r²SCAN+rVV10 predicts that Cl substituting for Ni at the coincidence interface of Pnma NiSi(010) with two sheets of graphene (one solute atom per 1.13 nm², matched at 4:21 surface cells, rotated by 12.6°, graphene strained by 2.4% and 1%) (remark: not checked against measurements; an idealized interface, with no sites tried inside the graphene) has a free surface segregation energy, bulk NiSi substitutional site → NiSi fracture surface (negative when surface-bound) of -6.77 eV.